First-principles data

Within PBEsol, the band of the antisymmetric Al-N stretch of N bonded to two Al and two C (mixed with the skeletal bend at N bonded to two Al and two C; one mode per cell) at the reacting site after the step SiMe3* → SiMe2* + Me* (earlier: SiMe3(NMe2) dissociates at its bond to NMe2) on uncovered (111) face of aluminum (1.1 nm² per periodic cell) (remark: not checked against measurements; the product may have lower forms) is found to have a per-cell infrared absorption intensity for light polarized normal to the surface of 0.4 km/mol.
The band of the Si-O stretch of OH bonded to Hf and Si (mixed with the torsion of OH bonded to Si; 2 modes per cell) at the reacting site before the step O-H* + O-Hf(OH)3* → (O)2Hf(OH)2* + H2O (earlier: HfCl4 binds at O-H and loses Cl as HCl, then H2O replaces the grafted group's Cl with OH, releasing HCl (three times)) on amorphous SiO₂ with a surface OH density of 4.1 nm⁻² (1.5 nm² per periodic cell) was studied in rev-vdW-DF2 (remark: not checked against measurements; one small patch, and a learned potential made the glass), where its per-cell infrared absorption intensity for light polarized normal to the surface equals 17 km/mol.
The band of the scissor of NH2 bonded to Si (3 modes per cell) at the reacting site before the step N-H* + SiMe3(NMe2) → N-SiMe3* + HNMe2 on Si(100)-(2×1), with one NH2 and one H on each dimer, and every NH2 on the same side of the row (1.2 nm² cell) was studied in PBEsol (remark: not checked against measurements), where its per-cell infrared absorption intensity for light polarized normal to the surface equals 27 km/mol.
Within rev-vdW-DF2, the band of the bend of OH bonded to two Hf (the 3rd highest in wavenumber of 5 such; 2 modes per cell) at the reacting site before the step O-H* + RuCp2 → O-Ru(C5H5)* + CpH on hydroxylated (-111)-oriented monoclinic HfO₂ surface with 2.3 × 10¹⁴ terminal and 2.3 × 10¹⁴ bridging OH per cm² (1.3 nm² per periodic cell) (remark: not checked against measurements) is found to have a per-cell infrared absorption intensity for light polarized normal to the surface of 6.8 km/mol.
The band of the antisymmetric Si-N stretch of NH bonded to two Si (the higher in wavenumber of 2 such; one mode per cell) at the reacting site after the step N-H* + Si(nPr)Cl3 → N-Si(nPr)Cl2* + HCl on β-Si₃N₄(0001) with 6.0 NH₂/nm² and 6.0 NH/nm² (1.5 nm² per periodic cell) was studied in rev-vdW-DF2 (remark: not checked against measurements; the product may have lower forms), where its per-cell infrared absorption intensity for light polarized normal to the surface equals 100 km/mol.
The band of the rock of CH3 bonded to C (mixed with the bend of OH bonded to two Al; 5 modes per cell) at the reacting site after the step Ru(dmbd)(CO)3 → Ru(dmbd)(CO)2* + CO (dmbd = 2,3-dimethylbutadiene) on OH-terminated α-Al₂O₃(0001) with 15.3 bridging OH nm⁻² (1.4 nm² per periodic cell) was studied in r²SCAN+rVV10 (remark: not checked against measurements; the product may have lower forms), where its per-cell infrared absorption intensity for light polarized normal to the surface equals 26 km/mol.
The band of the antisymmetric deformation of CH3 bonded to C (4 modes per cell) at the reacting site after the step AlMe2(OiPr) → AlMe(OiPr)* + Me* on uncovered (110) face of molybdenum (1.1 nm² per periodic cell) was studied in r²SCAN+rVV10 (remark: not checked against measurements; the product may have lower forms), where its per-cell infrared absorption intensity for light polarized normal to the surface equals 5.9 km/mol.
The band of the symmetric C-H stretch of CH3 bonded to C (2 modes per cell) at the reacting site before the step O-AlMe(OiPr)* + H2O → O-Al(OH)(OiPr)* + CH4 (earlier: AlMe2(OiPr) monomer binds at O-H and loses Me as CH4) on amorphous InGaZnO4 with 6.9 OH per nm² (1.2 nm² cell) was studied in rev-vdW-DF2 (remark: not checked against measurements; one small patch, and a learned potential made the glass), where its per-cell infrared absorption intensity for light polarized normal to the surface equals 4.8 km/mol.
Within PBEsol, the band of the C-H stretch of CH3 bonded to N (the lower in wavenumber of 2 such; one mode per cell) at the reacting site after the step Ge-H* + Hf(NEtMe)4 → Ge-NEtMe* + HfH(NEtMe)3 on (2×1)-reconstructed Ge(100) surface with each dimer atom capped by a single H (1.3 nm² per periodic cell) (remark: not checked against measurements; the product may have lower forms; rough, from few k-points) is found to have an in-plane infrared intensity Ix + Iy per cell of 87 km/mol.
The band of the C-C stretch of CH bonded to two C and Ru (mixed with the bend of CH bonded to two C and two Ru; the 2nd highest in wavenumber of 4 such; one mode per cell) at the reacting site after the step RuCp2 → C10H9Ru* + H* (RuCp2 dissociates at a C-H bond of a ring) on bare Ru(0001) (1.0 nm² cell) was studied in rev-vdW-DF2 (remark: not checked against measurements; the product may have lower forms), where its per-cell infrared absorption intensity for light polarized normal to the surface equals 1.1 km/mol.
Within r²SCAN+rVV10, the band of the symmetric Hf-O stretch of O bonded to Hf and three La (mixed with the La-O stretch of O bonded to Hf and three La; one mode per cell) at the reacting site after the step O-H* + O-HfCl3* → (O)2HfCl2* + HCl (earlier: HfCl4 binds at O-H and loses Cl as HCl) on hydroxylated hexagonal La2O3(0001), with 10.0 OH per nm² (1.2 nm² cell) (remark: not checked against measurements; one of several forms of this termination; the product may have lower forms) is found to have a per-cell infrared absorption intensity for light polarized normal to the surface of 62 km/mol.
The band of the O-C stretch of CH3 bonded to O (one mode per cell) at the reacting site before the step OMe* + H* → MeOH (earlier: MeOH dissociates at a bond to H) on uncovered (111) face of rhodium (1.0 nm² per periodic cell) was studied in r²SCAN+rVV10 (remark: not checked against measurements), where its per-cell infrared absorption intensity for light polarized normal to the surface equals 58 km/mol.